| Formula | Symmetry | Functional | Calculated E$_{gap}$ [eV] |
|---|---|---|---|
| ordered LiMg$_{0.5}$Zn$_{0.5}$N | R3m | CAM-B3LYP | 5.8 |